First-principles data

WC run on FeCo4Ni4 in I4/mmm, substitutional Pd on the Ni site, site fraction 1/12 finished: N(E) within ~0.4 eV of EF = 1.087 states/eV per atom, spin polarisation near the Fermi level = -63.10 %, net spin magnetization integrated over the cell = 34.88 Bohr magnetons, maximum atom-resolved spin moment = 2.752 Bohr magnetons
GGA-PBEsol run on AcZnAsO in P4/nmm, (101) face, d_slab = 11.3 Å finished: electron affinity (EA) = 1.91 eV
r²SCAN+D3(BJ) run on InAlN2 in P3m1, neutral vacant N site (next to 3 Al and 1 In), 36-atom supercell finished: calculated widest gap in the density of states around EF = 1.855 eV, calculated highest occupied to lowest unoccupied eigenvalue gap = 0.000 eV; vs measured: Al0.5In0.5N (alloy, wurtzite, P63mc): optical gap = 2.56 eV (film, sputtered on sapphire, degenerate n-type 10^20-10^21 cm-3, Burstein-Moss shifted)
sX-LDA run on Rb2NaP in P63/mmc, (10-10) surface, 9.1 Å film finished: electron affinity (EA) = 2.31 eV
HSE run on La5Lu3Si8O28 in P1 (remark: doubtful: it includes the strain energy of another functional's geometry) finished: energy of mixing ΔE_mix (reference states: Lu2Si2O7 and La2Si2O7, both in space group P43212) = 18.22 meV atom⁻¹
GGA-PBEsol run on Pd3Zn2Al2 in R-3m finished: N(E) within ~0.2 eV of EF = 0.255 states/eV per atom
HSE run on Zr6TiC7 in C2/m, substitutional Hf on the Zr site (site 1 of 3), site fraction 1/18 finished: energy of substitution = -0.09 eV
r²SCAN run on Hg2Zn5S6Te in R3m, neutral vacant Hg site (site 1 of 2), 42-atom supercell (remark: doubtful: the moment doesn't fit the electron count, so bands are partly filled on this k-mesh) finished: net spin magnetization integrated over the cell = 0.666 Bohr magnetons, maximum atom-resolved spin moment = 0.086 Bohr magnetons
GGA-PBEsol run on ZrPd2In, film with its surfaces parallel to the (110) planes, film thickness ~7 Å finished: lattice constant a = 4.789 Å, b lattice parameter = 6.249 Å, average nearest-neighbor distance = 2.755 Å, thickness d from the bottommost to the topmost atom = 4.863 Å
r²SCAN+D3(BJ) run on beta-As2Te3 in R-3m, sheet, 2 layers finished: reciprocal of the direction-averaged inverse hole effective mass = 0.298 m_0
rVV10 run on WMo4S10 in Cm finished: formation energy = -0.96 eV per atom
GGA-PBEsol run on La2Au4GaGe3 in P-4m2, substitutional Si on the Ga site, site fraction 1/4 finished: N(E) within ~0.4 eV of EF = 0.366 states/eV per atom
GGA-PBEsol run on TiV5Mn4 in P4/mmm finished: volume = 12.0 A^3/atom
HSE run on IrSb in P63/mmc, (11-20) face, d_slab = 8.0 Å finished: calculated bandgap energy = 0.00 eV
HISS run on SrScSb in I4/mmm, substitutional Zr on the Sc site, site fraction 1/10 finished: N(E) within ~0.4 eV of EF = 0.683 states/eV per atom
optB88-vdW run on Ca2Ir4InGe3 in C222, substitutional As on the Ge site (5-fold site), site fraction 1/9 finished: N(E) within ~0.4 eV of EF = 0.402 states/eV per atom
HSE run on ZnPbF6 in R-3 (remark: doubtful: it includes the strain energy of another functional's geometry) finished: formation energy = -2.16 eV per atom
GGA-PBEsol run on VPt3 in Pm-3m, Mg substituting for Pt, 8.33% Mg finished: N(E) within ~0.4 eV of EF = 0.923 states/eV per atom, spin polarisation near the Fermi level = 74.60 %, net spin magnetization integrated over the cell = 6.399 Bohr magnetons, maximum atom-resolved spin moment = 1.578 Bohr magnetons
r²SCAN+rVV10 run on Ge2As2Te5 in P-3m1 finished: lattice constant a = 4.112 Å, lattice parameter c = 16.89 Å; vs measured: a = 4.084, c = 17.01 Å (trigonal)
HSE run on Ti2Co2Cu in P4/mbm, (100) face, d_slab = 13.3 Å finished: work function φ = 3.73 eV
r²SCAN+SOC run on Sr2Au6Ge3 in P31m, neutral vacant Sr site, 33-atom supercell finished: N(E) within ~0.4 eV of EF = 0.389 states/eV per atom
GGA-PBEsol run on Co2PtNi3 in Amm2, (010) face, d_slab = 6.4 Å finished: surface energy = 2.61 J m-2
PBEsol+SOC run on LiH3NI in P21, neutral vacant H site (site 2 of 3), 48-atom supercell finished: net spin magnetization integrated over the cell = 0.992 Bohr magnetons, maximum atom-resolved spin moment = 0.574 Bohr magnetons, maximum absolute local orbital moment = 0.009 Bohr magnetons
HSE run on HgGa2Se3Te in P1, neutral Se antisite on the Hg site, 35-atom supercell finished: calculated widest gap in the density of states around EF = 1.708 eV, calculated highest occupied to lowest unoccupied eigenvalue gap = 1.708 eV